Simulation summary

Task: estimate the the study of a defect (r²SCAN, against HSE06's band edges) result for a missing oxygen atom (v$_{O}$) in LiInO$_2$ (C2/m).
Answer: mid-gap defect formation enthalpy ΔH$_f$(V_O) under extreme oxygen-poor growth conditions -0.85 eV